Calculations on TiNBr (titanium nitride bromide) [R-3m] (under biaxial strain of +1.5% in the (0001) plane) with rev-vdW-DF2 yield an electron band mass of 1.40 m₀.
With GGA-PBEsol, we obtain for Zn3HgBeS5 [Imm2] an electron band mass of 0.19 m₀.